{"compound": "zinc-blende CdTe", "system": "Sb(Te) center", "method": "HSE06", "remark": "further charges may be stable", "(0/+) level relative to the valence band maximum [eV]": 0.07, "(0/+) level's depth below the conduction band minimum [eV]": 1.51, "(−/0) level relative to the valence band maximum [eV]": 0.43, "(−/0) level's depth below the conduction band minimum [eV]": 1.15, "experimental value": "CdTe (F-43m): defect level above the valence band 103 meV, or 0.103 eV (single crystal, for Sb, acceptor, Te site, (0/-), temperature-dependent Hall), defect level above the valence band 280 meV (for Sb, acceptor ionization energy, Te site)"}
{"compound": "2H-AlN", "system": "C(N)–Zn(Al) complex", "method": "HSE06", "remark": "C_N–Zn_Al(+4) can rearrange into a lower defect; C_N–Zn_Al(+4) may not be converged; C_N(+5) may not be converged", "association energy (positive = bound) for EF at the VBM [eV]": 3.45}
{"compound": "monoclinic HfAgCsTe₃", "space_group": "P2₁/m", "system": "Tb replacing Ag, in the growth environment that most promotes this defect", "method": "r²SCAN+rVV10 with HSE06 band edges", "remark": "further charges may be stable", "ΔEf(q = +2) with the Fermi energy at the VBM [eV]": 1.17, "ΔEf(q = +1) with the Fermi energy at the VBM [eV]": 1.54}
{"compound": "orthorhombic BaZn2As2", "system": "(001) surface, Ba termination above As", "method": "r2SCAN", "scalar surface stress ½ Tr f (positive if tensile) [N/m]": -0.1}